DFT results

With r2SCAN+rVV10, we obtain for a 4-atom Cu cluster on Si(111), with one H on each top Si atom (remark: this method missed its lab check; reactions weren't searched for, so a lower one may exist) a relative energy of the surface-bond-cleaving geometry versus the lowest-lying intact geometry of -1.37 eV. With r2SCAN+rVV10, we obtain for a 3-atom Pd cluster on monolayer 1T-PtSe2 (remark: this method missed its lab check; reactions weren't searched for, so a lower one may exist) a relative energy of the surface-bond-cleaving geometry versus the lowest-lying intact geometry of -1.14 eV.